DFT results

When Al₃Ga₂Lu₃Ni (P6̄2m) is calculated with SevenNet-l3i5 (machine-learned potential), the lowest optical phonon at the zone centre (negative if imaginary) is 77.02 cm⁻¹.

We ran PET-OMat-S (machine-learned potential) on Cr₂Ge₂NbZr (P4mm) and found that its lowest optical phonon at the zone centre (negative if imaginary) is -119.0 cm⁻¹.

When BrF₆Na (R3̄m) is calculated with SevenNet-l3i5 (machine-learned potential), the lowest optical phonon at the zone centre (negative if imaginary) is -112.1 cm⁻¹.

When Cu7PtIn (Imm2) is calculated with MACE-MPA-0 (machine-learned potential), the lowest optical phonon at the zone centre (negative if imaginary) is 83.92 cm⁻¹.